Calculated properties

B3LYP-D4/C-PCM run on intermediate that forms when the F⁻ ion cleaves the Sn–O bond of an aqueous Sn(OH)3-OSn(OH)3 cluster representing SnO2, 6 further explicit waters, etchant at 1 mol/L, a path on which the metal first binds the new group; at this point: with the bond whole and a new group other than water on the metal finished: tin–oxygen separation along the bond to the leaving group = 2.124 angstrom, length of the new Sn-F bond = 2.050 angstrom, angle between the newly bound group and the leaving group at the reaction center = 85 °